Simulation summary

loss of one H atom from adsorbed RhH(PF3)4 to the Rh(111) surface, leaving Rh(PF3)4* and H*, at a CO precoverage of 5.7 per nm², surface cell area 1.57 nm² | harmonic transition-state theory on RPBE//rev-vdW-DF2 (remark: any barrier to entering the layer is left out; may be too fast, as any rise to the separated fragments isn't counted) | log10 of the reactive uptake coefficient at 300 °C, excluding site blocking by the layer -29.7
ordered Mg0.5Zn0.5Se in P-4m2, No. 115, P_Mg, alloy with ordered site occupancies | DD-RSH-CAM (remark: a charge may not be stable) | (3+/2+) charge transition level above the VBM 0.99 eV | (3+/2+) charge transition level below the CBM 2.76 eV | (2+/+) charge transition level above the VBM 1.18 eV | (2+/+) charge transition level below the CBM 2.58 eV
quartz-type GeO2, Y_Ge, charge +2, spin 3/2, about C1 symmetry, nucleus: O with 2 Ge at 1.75 Å, 5.13 Å from the atom with the most spin | r2SCAN on HSE06 geometries (remark: a lower, rearranged state exists; a state with opposed spins is lower; the ground state is unsure; in a test radical the isotropic part was over 25% off the all-electron value) | ¹⁷O isotropic hyperfine coupling constant -2.43 MHz | ¹⁷O anisotropic hfi parameter (A∥ − a)/2 -3.26 MHz
clean Si(111) surface in its 2×2 reconstruction with adatoms, band of the Si-Si stretch of SiH2 bonded to two Si (mixed with the Si-Si stretch of SiH3 bonded to Si; one mode per cell) at the reacting site after the step Si2H6(g) → Si2H5* + H* (at an adatom and the nearest rest atom (bare Si and bare Si)), cell area 1.5 nm² | PBEsol (remark: the product may have lower forms) | band position (harmonic approximation) 457 cm-1
ZrSiO4 in I4_1/amd, No. 141, H_i-V_O associate, charge -3, C1 symmetry, local vibrational mode: the highest of 3, mainly a stretch of Zr-H | HSE06 at r2SCAN's lattice | harmonic wavenumber ν̃ 1676 cm-1
ZrO2 (polar orthorhombic Pca2₁) doped with Ba on 6.25% of the cation sublattice and charge-balanced by vacancies on 3.12% of O sites, (111) thin film, in-plane biaxial strain +2%, one Zr30Ba2O62 quasirandom supercell, homogeneous ferroelectric switching along the Pbcm path in which O²⁻ penetrates the cation planes | r2SCAN+rVV10 (remark: not checked against measurements; the polar phase is strongly distorted) | energy barrier to polarisation reversal, ΔEb 129.4 meV per formula unit | total energy change on polarization reversal with the dopant configuration frozen 7.5 meV per formula unit | Psp (half the switching charge along c) 72.2 μC/cm2 | out-of-plane Ps 40.5 μC/cm2
ZnInGaO4 in R3m, No. 160, B_O, B_O in an ordered model, O site with 3 Ga / 1 Zn nearest neighbours, defect charge +3, B displaced from the lattice site, interstitial-plus-vacancy-like | r2SCAN + T-matrix (remark: not checked against measurements; the defect's scattering is probably a little low; a charged defect's resonance can depend on the cell's size; the real, disordered material conducts heat much less well; its structure depends on the supercell's size) | lowest phonon resonance frequency (sharp or broad resonance) in the scattering phase shifts 2.4 THz
HfO2 (polar orthorhombic, No. 29) doped with Ba and W on 6.25% and 6.25% of the cation sites respectively, stress-free, one Hf28Ba2W2O64 SQS, monodomain, 1 = long axis, 3 = polarization direction with fluorite as the nonpolar reference | LDA (remark: not checked against measurements) | elastic stiffness C44 85 GPa | elastic stiffness C55 81 GPa | elastic stiffness C66 117 GPa
non-crystalline In-Ga oxide of metal composition In:Ga = 1:1, metal with the most spin at an O vacancy (charge +1) | HSE06 on r2SCAN geometries (remark: not checked against measurements; a learned potential made the glass; this method's Ga and In couplings were 30 to 70% too small in two measured radicals; the isotropic part lacks core polarization; such forms are almost never the stable ones; some sites may ionize in a larger cell; some sites aren't minima in HSE06) | A_iso(⁶⁹Ga), averaged over 15 sites where that is Ga 1758 MHz | isotropic ⁶⁹Ga hyperfine coupling, lowest of 15 sites where that is Ga 686 MHz | highest isotropic ⁶⁹Ga hyperfine coupling constant among 15 sites where that is Ga 3635 MHz | 1σ spread of ⁶⁹Ga A_iso over 15 sites where that metal is Ga 801 MHz | isotropic ⁶⁹Ga hyperfine coupling (mean over the 12 sites where it's bonded to 3 O) 1842 MHz
dissociation of adsorbed H2 into 2 adsorbed H on Al/Co-terminated CoAl(110) precovered with CH3 at 7.7 per nm², surface cell area 0.91 nm² | optB88-vdW//rev-vdW-DF2 (remark: the same calculation in rev-vdW-DF2 missed its lab check on clean surfaces' barriers) | reverse activation energy relative to the separately adsorbed products 2.04 eV | ETS relative to the gas-phase reactant 1.20 eV
OH-terminated α-cristobalite SiO2(101) with 4.9 single Si-OH groups per nm², band of the rock of CH3 bonded to Si (mixed with the antisymmetric Si-C stretch of CH3 bonded to Si; the 2nd highest in wavenumber of 3 such; 2 modes per cell) at the reacting site before the step O-SiMe3* + AlMe3 → O-AlMe2* + SiMe4 (earlier: SiMe3(NMe2) binds at O-H and loses NMe2 as HNMe2), cell area 1.6 nm² | r2SCAN+rVV10 | assigned motion's contribution to the vibrational band 58 %
non-crystalline In–Ga–Zn oxide with [In]:[Ga]:[Zn] = 1:4:1, Ga atom (bonded to 5 O; to 4 O without the defect; 2.94 Å from the defect) at an O vacancy (charge +2; the missing O was bonded to 3 Ga; nearest metals Ga at 2.4 Å, Ga at 2.8 Å, Ga at 2.9 Å, Ga at 3.2 Å and Ga at 3.3 Å) | r²SCAN (remark: not checked against measurements; a learned potential made the glass; includes a lasting rearrangement of the glass; without the cell's charged background, about 0.2 eV higher per unit of positive charge; with the core hole its sign may differ) | Ga 1s binding energy shift in the initial-state approximation, relative to the Ga mean in the pristine film 0.14 eV | change in the atom's initial-state Ga 1s binding energy on introducing the defect 0.08 eV